Computed values

At the HISS level, interstitial H in a non-crystalline In-Ga-Zn mixed oxide (In:Ga:Zn = 2:1:2 by moles of metal) (model 7 (161 atoms/cell), Fermi level at E_C, reservoir ½H2) (remark: a learned potential made the glass; not checked against measurements; includes a lasting rearrangement of the glass) shows a formation energy of a hydroxyl with two nearby trapped electrons at the most stable site in charge state -1 of -0.41 eV.

According to HSE06, O-site vacancy in 1:5 In:Zn amorphous oxide (cation atomic ratio) (model 3 (150 atoms/cell), Fermi level at E_C, reservoir ½O2) (remark: a learned potential made the glass; not checked against measurements; corrected for the glass's own relaxation) has a defect formation energy at the lowest-energy site, q = +2 of 1.89 eV.

At the HISS level, interstitial H in non-crystalline In-Ga oxide of metal ratio In:Ga = 1:5 (model 7 (180 atoms/cell), Fermi level at E_C, reservoir ½H2) (remark: a learned potential made the glass; not checked against measurements) shows a defect formation energy at the lowest-energy site, q = +1 of -0.32 eV and a minimum E_form over sites (q = -1, non-hydride structures omitted at q = -1) of 0.07 eV.

According to HSE06, low-density amorphous InGaZnO4 (4.75 g/cm³) with an O vacancy (model 6 (168 atoms/cell), Fermi level at E_C, reservoir ½O2) (remark: a learned potential made the glass; not checked against measurements) has a defect formation energy at the lowest-energy site, q = +2 of 2.87 eV and a defect formation energy at the lowest-energy site, q = 0 of 2.45 eV.

At the HISS level, oxygen vacancy in 5:1:6 amorphous In-Ga-Zn oxide (In:Ga:Zn cation ratio) (mean across samples, E_F at CBM, reservoir ½O2) (remark: a learned potential made the glass; not checked against measurements) shows a defect formation energy at the lowest-energy site, q = +2 of 2.63 eV and a defect formation energy at the lowest-energy site, q = 0 of 2.86 eV.

According to HSE06, interstitial H in non-crystalline In-Ga oxide of metal ratio In:Ga = 2:1 (model 6 (180 atoms/cell), Fermi level at E_C, reservoir ½H2) (remark: a learned potential made the glass; not checked against measurements) has a defect formation energy at the lowest-energy site, q = +1 of -1.26 eV, a minimum E_form over sites (q = -1, non-hydride structures omitted at q = -1) of 0.82 eV and a formation energy of a hydroxyl with two nearby trapped electrons at the most stable site in charge state -1 of -0.21 eV.

According to HISS, interstitial H in a non-crystalline In-Ga-Zn mixed oxide (In:Ga:Zn = 5:1:3 by moles of metal) (model 3 (168 atoms/cell), Fermi level at E_C, reservoir ½H2) (remark: a learned potential made the glass; not checked against measurements) has a defect formation energy at the lowest-energy site, q = +1 of -1.12 eV and a minimum E_form over sites (q = -1, non-hydride structures omitted at q = -1) of 0.82 eV.

According to HSE06 (relaxed in HSE06), interstitial H in non-crystalline In-Ga oxide of metal ratio In:Ga = 1:2 (model 8 (180 atoms/cell), Fermi level at E_C, reservoir ½H2) (remark: a learned potential made the glass; not checked against measurements; includes a lasting rearrangement of the glass) has a formation energy of a hydroxyl with two nearby trapped electrons at the most stable site in charge state -1 of -0.18 eV.

At the DD-PBE0 level, interstitial H in non-crystalline In-Zn oxide of metal ratio In:Zn = 2:1 (model 8 (168 atoms/cell), Fermi level at E_C, reservoir ½H2) (remark: a learned potential made the glass; not checked against measurements) shows a minimum E_form over sites (q = -1, non-hydride structures omitted at q = -1) of 0.81 eV and a formation energy of a hydroxyl with two nearby trapped electrons at the most stable site in charge state -1 of 0.15 eV.

According to HISS, O-site vacancy in 3:1 In:Ga amorphous oxide (cation atomic ratio) (model 3 (180 atoms/cell), Fermi level at E_C, reservoir ½O2) (remark: a learned potential made the glass; not checked against measurements) has a defect formation energy at the lowest-energy site, q = +2 of 2.68 eV and a defect formation energy at the lowest-energy site, q = 0 of 2.61 eV.

According to DD-PBE0, O-site vacancy in 1:1 In:Ga amorphous oxide (cation atomic ratio) (model 2 (180 atoms/cell), Fermi level at E_C, reservoir ½O2) (remark: a learned potential made the glass; not checked against measurements) has a defect formation energy at the lowest-energy site, q = 0 of 2.62 eV.

At the HISS level, interstitial H in a non-crystalline In-Ga-Zn mixed oxide (In:Ga:Zn = 1:4:1 by moles of metal) (model 7 (174 atoms/cell), Fermi level at E_C, reservoir ½H2) (remark: a learned potential made the glass; not checked against measurements; includes a lasting rearrangement of the glass) shows a formation energy of a hydroxyl with two nearby trapped electrons at the most stable site in charge state -1 of 0.16 eV.